Simulation summary

With PET-OMat-S (machine-learned potential), we obtain for GaAlPSb (space group R3m) (biaxial ε∥ = -1.5%, (10-10) plane) an average volume per atom of 24.6 Å3/atom. Calculations on RbFeCl3 (space group P63/mmc) (+2% biaxial strain in the (0001) plane, other dimensions held) with DFT-r2SCAN yield an avg. NN distance rNN of 2.712 Å, a shortest Cl–neighbor distance in the first coordination shell of 2.482 Å and a distance from chlorine to the furthest atom in its first coordination sphere of 2.482 Å. With DFT-PBEsol, we obtain for MgMnTe2 (space group P3m1) (keeping the MgZnTe2 lattice) a maximum site-projected spin moment of 4.145 μ_B. Calculations on a two-dimensional crystal of platinum diselenide (PtSe2) with PET-MAD-S 1.6+D3(BJ) (machine-learned potential) yield a lowest Γ-point phonon frequency excluding acoustic modes (imaginary reported as negative) of 162.0 cm^-1. Calculations on ZnPtO3 (space group Cmcm) with DFT-r2SCAN yield a distance from zinc to the furthest atom in its first coordination sphere of 2.033 Å. With DFT-PBEsol, we obtain for SnGe3Se4 (space group C2/m) a formation energy of -0.29 eV atom⁻¹. Calculations on Ba2Mn2Sb2O (space group P63/mmc) (-1% biaxial strain in the (0001) plane) with DFT-PBEsol yield a density of electronic states g(E) within roughly 0.4 eV on either side of the Fermi level of 0.497 states/eV per atom, a spin polarisation near the Fermi level of -43.98 %, a maximum site-projected spin moment of 4.036 μ_B, an energy difference ΔE with respect to the unstrained lattice of 1.906 meV atom⁻¹ and an average in-plane stress (tensile positive) of -1.050 GPa. Calculations on MgZn2Te3 (space group Imm2) (biaxial ε∥ = +2%, (001) plane) with DFT-r2SCAN yield a lattice constant a of 4.481 Å, a b-axis length of 13.49 Å, a c lattice constant of 6.105 Å, a density of 4.841 g/cc, an avg. NN distance rNN of 2.683 Å and a shortest Mg–neighbor distance in the first coordination shell of 2.783 Å. With DFT-r2SCAN, we obtain for In2Al4NP5 (space group Cm) (+0.75% uniaxial strain along [100]) a distance from indium to the furthest atom in its first coordination sphere of 2.541 Å and a mean transverse strain ε_trans of -0.201 %. With DFT (LDA), we obtain for titanium trialuminide (TiAl3) (space group Pmm2) a density of electronic states g(E) within roughly 0.2 eV on either side of the Fermi level of 0.631 states/eV per atom, a Fermi velocity averaged over the Fermi surface of 4.663 10⁵ m/s and an energy difference ΔE with respect to the C2/m phase of -95.28 meV atom⁻¹. With DFT (LDA), we obtain for Ba2PbSb2 (space group Cmc2_1) (remark: doubtful: the gap is so narrow that the bands may be crossed or inverted) a theoretical bandgap of 0.13 eV. Calculations on CuPt-ordered In2PAs (space group R3m) with MS2 (remark: doubtful: it includes the strain energy of another functional's geometry) yield a formation energy of -0.24 eV atom⁻¹. Calculations on LMP (LiMnPO4) (space group P-42c) with PBE+U (remark: doubtful: it includes the strain energy of another functional's geometry) yield a total energy with respect to the I-4-ordered phase of 4.873 meV atom⁻¹. With DFT-r2SCAN, we obtain for cubic yttrium trihydride (biaxial ε∥ = +1.2%, (001) plane) a density of electronic states g(E) within roughly 0.2 eV on either side of the Fermi level of 0.053 states/eV per atom, an energy difference ΔE with respect to the unstrained lattice of 0.083 meV atom⁻¹ and an average in-plane stress (tensile positive) of 0.383 GPa. Calculations on ZrSi4C3Ge2 (space group R3m) with rev-vdW-DF2 yield an average volume per atom of 14.4 Å3/atom. Calculations on 1T-hafnium diselenide (+0.75% shear, axes [11-20] and [0001]) with PBE+D3(BJ) (remark: without LO-TO splitting) yield a highest optical phonon frequency at Γ of 219 cm^-1. With DFT-PBE, we obtain for zinc-blende gallium(III) arsenide (biaxial ε∥ = +0.75%, (110) plane) (remark: doubtful: the gap is so narrow that the bands may be crossed or inverted) a theoretical bandgap of 0.03 eV. As measured, unstrained GaAs (ZnS type, F-43m) has a band gap of 1.35 eV (298 K). With DFT-r2SCAN, we obtain for ZrW3TiC5 (space group R3m) (-1.2% biaxial strain in the (0001) plane) a density of electronic states g(E) within roughly 0.2 eV on either side of the Fermi level of 0.424 states/eV per atom. Calculations on ScHfCo2 (space group Pm-3m) with LDA (VWN) (remark: doubtful: it includes the strain energy of another functional's geometry) yield a total energy with respect to the Fm-3m-ordered phase of -2.438 meV atom⁻¹. With DFT-r2SCAN, we obtain for RbYOTe (space group Pmm2) a theoretical bandgap of 0.53 eV. Calculations on TaW6Mo (space group P2/m) (biaxial ε∥ = +2%, (001) plane) with PBE+SOC yield a density of electronic states g(E) within roughly 0.2 eV on either side of the Fermi level of 0.436 states/eV per atom. With DFT-HSE06, we obtain for PbZn3Se2Te2 (space group Pm) (keeping the HgZn3Se2Te2 lattice) a theoretical bandgap of 0.83 eV. With SevenNet-0 (machine-learned potential), we obtain for ScInN2 (space group P4/mmm) (pressure: 6 GPa) a lowest Γ-point phonon frequency excluding acoustic modes (imaginary reported as negative) of 153.1 cm^-1. Calculations on CdHgZnTe3 (space group Cc) with DFT-PBE (remark: doubtful: the gap is so narrow that the bands may be inverted) yield a directional harmonic mean hole mass ⟨1/mh*⟩⁻¹ of 0.067 m₀. Calculations on PbLa2Cu2O6 (space group I4/mmm) with DFT-PBEsol yield a formation energy of -1.97 eV atom⁻¹. Calculations on Co2PtNi5 (space group Cmmm) with MACE-MPA-0 (machine-learned potential) yield an average volume per atom of 11.6 Å3/atom. With PET-OMAD-S (machine-learned potential), we obtain for Sr2N (space group R-3m) (+1.6% uniaxial strain along [0001]) an average volume per atom of 31.0 Å3/atom. Calculations on WC-type niobium mononitride with optB88-vdW (remark: doubtful: it includes the strain energy of another functional's geometry) yield a formation energy of -1.34 eV atom⁻¹. In the lab, NbN (phase not stated) shows a formation enthalpy of -59 kcal/mol (298 K). Calculations on Sn2Ge5C (space group P3m1) with DFT-PBE yield an elastic-constant Debye temperature TD of 305.6 K. Calculations on VTaSi2 (space group Pmmm) with DFT (LDA) yield a distance from vanadium to the furthest atom in its first coordination sphere of 2.891 Å. Calculations on zinc-blende gallium(III) nitride (space group F-43m) with DFT-PBEsol yield a ΔE relative to the WZ phase of 5.84 meV atom⁻¹. Calculations on GeTi3O8 (space group P312) (ε_[0001] = -3%, uniaxial) with rigid-ion Morse (force field) (remark: doubtful) yield a lowest Γ-point phonon frequency excluding acoustic modes (imaginary reported as negative) of -33.67 cm^-1.